When the (11-2) surface of BaGaN (C2/m) (ending in Ga over Ba2N2) is calculated with r²SCAN, the work function is 2.41 eV. We ran r²SCAN on the (101) surface of tetragonal Mo5Si3 (I4/mcm) (ending in Mo over Si) and found that its work function is 4.43 eV. When the (100) surface of Ca3YV4O12 (Pm) (ending in 2 O over O, CaYV2, O, 2 O, 2 O and O) is calculated with r²SCAN, the work function is 3.68 eV. We ran r²SCAN on a (01-12) slab of Co-Ir compound Co2Ir3 (R-3m) (terminated by Ir over Co, Ir and Co) and found that its work function is 5.11 eV. We ran r²SCAN on a (10-10) slab of Ba-Pd compound BaPd5 (P6/mmm) (terminated by BaPd over Pd) and found that its work function is 2.57 eV. When a (001) slab of scandium copper sulfide (Sc3CuS) (Cmcm) (terminated by half a layer of ScCu over Sc) is calculated with r²SCAN, the work function is 3.54 eV. We ran r²SCAN on the Y3Mg2Ir2PdZn(011) surface (Amm2) (terminated by half a layer of Mg over YMgPd) and found that its work function is 3.35 eV. We ran r²SCAN on a (111) slab of yttrium palladium sulfide (YPd3S4) (Pm-3n) (terminated by Pd3S4 over Y) and found that its work function is 5.25 eV. When the (111) surface of MnV4Se8 (F-43m) (ending in V over 3 Se) is calculated with r²SCAN, the work function is 4.20 eV. We ran r²SCAN on a (0001) slab of iron platinum oxide (FePt3O8) (P63mc) (terminated by 3 O over O) and found that its work function is 7.72 eV. When a (210) slab of niobium palladium silicide (NbPdSi) (Pnma) (terminated by Si over Nb) is calculated with r²SCAN, the work function is 4.66 eV. When the (01-18) surface of Bi2Ge3Te6 (R3m) (ending in Ge over Te) is calculated with r²SCAN+rVV10, the work function is 4.59 eV. We ran r²SCAN on a (10-11) slab of Sr-Ag-Al compound SrAg2Al3 (P6/mmm) (terminated by half a layer of Ag over SrAl2) and found that its work function is 3.50 eV. When the (110) surface of GdCu4In (F-43m) (ending in GdCu2In over 2 Cu) is calculated with r²SCAN, the work function is 3.71 eV. We ran r²SCAN on the CsCl-type ZrPd(111) surface (terminated by Pd over Zr) and found that its work function is 3.76 eV. When the (001) surface of Ti3Ni4Sb4 (I-42m) (ending in 2 Ni over Sb) is calculated with r²SCAN, the work function is 4.00 eV.